Simulation summary

DFT-r2SCAN run on B diffusion along the Σ19 (116)[1-10] symmetric tilt grain boundary in bcc Mo (remark: this method missed its lab check) finished: Em of interstitial B along [1-10] = 1.37 eV
DFT-r2SCAN run on B diffusion along the coincidence interface of Rh(111) with N-terminated TiN(111), matched at 16:13 surface cells, rotated by 13.9°, TiN strained by -0.4% and -0.4% (remark: this method missed its lab check; an idealized interface) finished: Em of interstitial B along [-101] = 1.24 eV, Em of interstitial B along [1-21] = 1.24 eV